Calculated properties

r2SCAN+rVV10//rev-vdW-DF2 run on RhCl(PF3)* → RhCl* + PF3* over the Si-terminated (011) facet of RhSi (MnP-type structure, b < a < c) (remark: this method puts whole depositions too far uphill) finished: reaction energy (each species adsorbed separately) = 0.57 eV
rev-vdW-DF2//r2SCAN+rVV10 run on Si(111) with one H bonded to every outermost Si atom, etch step (*Si)SiH3 + HCl(g) → *SiH + SiH3Cl(g) (HCl breaking the last Si-Si back bond), 1.15 nm² cell (remark: not checked against measurements) finished: adsorption energy before reaction (negative if bound) = -0.13 eV, reaction energy (from the separated reactants to the separated products) = -0.53 eV, reaction energy (from the separated reactants to the adsorbed products, before desorption) = -0.72 eV, desorption energy of the gaseous product = 0.19 eV
r2SCAN on r2SCAN+rVV10 geometries run on hydroxylated α-Al2O3(0001), with 15.3 bridging OH per nm², F atom (bonded to W; accepting an H bond from O; one of 4 alike) of intact adsorbed WOF4, coverage 0.73 per nm² finished: Bader charge of F (ground state) = -0.63 e, range of the initial-state F 1s shifts over the like atoms (highest less lowest) = 0.08 eV
PBE0-D3(BJ)//ωB97X-D3(BJ) run on gas-phase dissociative ionization e⁻ + InMe(NMe3) → InMe⁺ + NMe3 + 2 e⁻ (remark: not checked against measurements) finished: thermochemical threshold energy at 0 K = 7.76 eV
r2SCAN+rVV10 run on fluorinated rutile GeO2(110), with 5.6 terminal F and 5.6 bridging F per nm², etch step *GeF2 + HCl(g) → *GeF2-Cl + H (on 1 O) (HCl splitting its H-Cl bond), at a site with one Ge that starts bonded to O at 1.84, O at 1.84, O at 1.86, O at 1.86, F at 1.92 and F at 1.92 Å, 1.07 nm² cell (remark: not checked against measurements; sensitive to the slab's thickness) finished: adsorption energy before reaction (negative if bound) = -0.28 eV
r2SCAN+rVV10 run on wurtzite GaN (11-20) slab model (space group P63mc, 10 cation layers, no substrate), with 3 H2O taken up on each face per 29 Å² cell (remark: not checked against measurements; some molecules are loosely bound and turn easily; sensitive to the arrangement of H) finished: effective coordination number in cation layer 7 (counted from the face with the higher vacuum level) = 4.0, effective coordination number in cation layer 8 (counted from the face with the higher vacuum level) = 4.0, effective coordination number in cation layer 9 (counted from the face with the higher vacuum level) = 4.0, effective coordination number in cation layer 10 (counted from the face with the higher vacuum level) = 3.9
ωB97M-V//ωB97X-D3(BJ) run on the gas-phase dissociative ionization e⁻ + TiCl2(NH2)2 → TiCl2(NH2) + NH2⁺ + 2 e⁻ (remark: not checked against measurements; unsure, as CCSD(T) disagrees) finished: thermochemical threshold energy at 0 K = 14.38 eV
LAK on r2SCAN geometries run on Ga2O3 (amorphous), Ga atom (bonded to 4 O; to 5 O without the defect; 3.52 Å from the defect) at an O vacancy holding one H (charge -1; as H on metal; the missing O was bonded to 3 Ga; nearest metals Ga at 1.5 Å, Ga at 1.7 Å, Ga at 2.2 Å, Ga at 2.9 Å and Ga at 3.4 Å) (remark: such values missed their lab check; a learned potential made the glass; metals trap two of the electrons, and in HSE06 such forms are almost never as stable as charge +1; includes a lasting rearrangement of the glass) finished: quadrupole coupling C_Q of ⁷¹Ga = 17.7 MHz